Simulation summary

## Ag₂ZnGa₂ (space group P-3m1)
MACE-MPA-0 (machine-learned potential) results
formation enthalpy: 0.01 eV per atom

## GeSb₄Se₇ (space group P-3m1), +1.5% shear deformation between [1-100] and [0001]
HISS results
calculated band gap: 0.49 eV

## TiIrMgAl (space group F-43m)
GW (G₀W₀@r2SCAN) results
calculated band gap: 1.39 eV

## Ti₃Sn (space group Pmmn)
r2SCAN+D3(BJ)+SOC results
cell volume per atom: 17.5 Å^3/atom

## Ga₃AlPAs₃ (space group P3m1), ε_biax = -1% in the (0001) plane
AM05 results
strain energy: 2.532 meV atom⁻¹
average in-plane stress (tensile positive): -1.762 GPa

## Cs₂Cd₂SPo₂ (space group C2/m)
HSE06 hybrid DFT results
calculated band gap: 1.74 eV

## SnPb₂CGe₂ (space group I-4m2)
GAM results
D(E) averaged from about 0.2 eV below to about 0.2 eV above E_F: 0.366 states/eV per atom

## CuAuGaBO₄ (space group I-4)
MACE-MPA-0 (machine-learned potential) results
remark: without LO-TO splitting
top zone-centre optical mode: 794 1/cm

## La₂Rh (space group Fm-3m)
DFT-LDA results
lowest zone-center optical phonon frequency (negative if imaginary): 83.91 1/cm

## RbScZnBr₃Cl₃ (space group P1)
DFT (PBEsol) results
maximum zone-centre phonon frequency ω_max of the modelled cell: 309.1 1/cm
alloy formation enthalpy from the P312 parent compounds RbScZnBr₆ and RbScZnCl₆: 0.131 meV atom⁻¹

## ordered Mo₀.₂₅W₀.₇₅ (space group Immm), ε_biax = +2% in the (010) plane
HSEsol results
cell volume per atom: 15.8 Å^3/atom

## WAl (space group Cmcm)
DFT (PBEsol) results
D(E) averaged from about 0.2 eV below to about 0.2 eV above E_F: 0.607 states/eV per atom
average Fermi velocity: 3.959 10⁵ m/s